Calculated properties

r2SCAN meta-GGA gives gray tin (tin) (-1% biaxial strain in the (110) plane) a calculated density of 5.647 g/cm^3, a nearest-neighbor distance averaged over all atoms of 2.825 Å, a shortest center-to-vertex distance in the Sn coordination polyhedron of 2.825 Å, a longest Sn–neighbour distance in the first coordination sphere of 2.836 Å and a perpendicular strain ε_⊥ along the (110) normal of 0.643 %. Experimentally, unstrained Sn (α, Fd-3m) has a density of 5.76 g/cm³ (293 K).

PET-OMat-S (machine-learned potential) gives monoclinic FeIr₂Rh₂ (Cm) (remark: not the ground state) an isotropic shear modulus μ (Hill approximation) of 175.7 GPa, a polycrystalline Young's modulus (Hill) of 419.0 GPa, a highest Γ-point phonon frequency of the simulation cell of 221.9 cm⁻¹, an alloy formation enthalpy from the I4/m parent compounds FeIr₄ and FeRh₄ of -14.57 meV per atom, a Voigt-Reuss-Hill Poisson ratio ν_VRH of 0.192 and an aggregate compressional wave velocity V_P of 5.399 km/s.

vdW-DF-C09 gives tetragonal LaP₂Y (P4/mmm) (remark: doubtful: it includes the strain energy of another functional's geometry) an alloy formation enthalpy from the Fm3̄m parent compounds LaP and YP of 52.22 meV per atom.

PET-OMAD-S (machine-learned potential) gives hexagonal AlHfZn₄ (P6/mmm) an isotropic shear modulus μ (Hill approximation) of 22.08 GPa, a polycrystalline Young's modulus (Hill) of 61.45 GPa, a C11 of 160.2 GPa, a C12 of 62.05 GPa, a C13 of 60.81 GPa and a C33 of 163.4 GPa.

DFT (PBEsol) gives rhombohedral AgCl₆Ta (R3̄) (at 1.5 GPa) a lowest zone-center optical phonon frequency (negative if imaginary) of 52.70 cm⁻¹.

PET-OMat-S (machine-learned potential) predicts that Al3NPAs (Imm2) (-0.5% uniaxial strain along [010]) has an E_strain of 0.210 meV per atom and an applied uniaxial stress (σ > 0 for tension) of -0.766 GPa.

HISS gives AgAlSSe (Pm) a calculated electronic band gap of 1.56 eV.

DFT (PBEsol) gives Ba2RuZnN (P4/mmm) a lowest zone-center optical phonon frequency (negative if imaginary) of 10.49 cm⁻¹.

DFT (PBEsol) gives hexagonal magnesium nitride (P6₃/mmc) (-2.25% biaxial strain in the (0001) plane) (remark: without LO-TO splitting) a top zone-centre optical mode of 694 cm⁻¹.

rev-vdW-DF2 predicts that tetragonal Al₃PdPt₂ (P4/mmm) (on the lattice of PdNi2Al3) has a density of electronic states g(E) within roughly 0.2 eV on either side of the Fermi level of 0.299 states/eV per atom.

PET-OMAD-S (machine-learned potential) predicts that tetragonal As₄CdMgSi₂ (I4̄) has an isotropic shear modulus μ (Hill approximation) of 26.47 GPa, a polycrystalline Young's modulus (Hill) of 69.61 GPa, a highest Γ-point phonon frequency of the simulation cell of 382.3 cm⁻¹, an alloy formation enthalpy from the I4̄2d parent compounds MgSiAs₂ and CdSiAs₂ of -1.191 meV per atom, a Voigt-Reuss-Hill Poisson ratio ν_VRH of 0.315 and an aggregate compressional wave velocity V_P of 4.749 km/s.

HSE06 hybrid DFT gives tetragonal Ni₂PtTi (P4/mmm) a C13 of 171.9 GPa, a C33 of 327.9 GPa, a C44 of 146.0 GPa, a Voigt-Reuss-Hill Poisson ratio ν_VRH of 0.287, an aggregate compressional wave velocity V_P of 5.665 km/s and a transverse elastic wave velocity in the polycrystal of 3.096 km/s.

MACE-MPA-0 (machine-learned potential) predicts that tetragonal Ag₂InMg₃ (P4/mmm) has a C44 of 29.34 GPa, a Voigt-Reuss-Hill Poisson ratio ν_VRH of 0.326, an aggregate compressional wave velocity V_P of 3.628 km/s, a transverse elastic wave velocity in the polycrystal of 1.843 km/s and a θ_D from elastic constants of 226.4 K.

HISS gives orthorhombic Al₂GaIr (Cmcm) a mean atomic volume of 15.0 Å³/atom.

DD-PBE0 gives orthorhombic Ga₂LuN₃ (Imm2) (on the lattice of LuAl2N3) a calculated lowest direct bandgap of 3.389 eV.

PET-OMat-S+D3(BJ) (machine-learned potential) gives SrMg2TeO6 (R-3) (at 5 GPa) a mean atomic volume of 12.4 Å³/atom.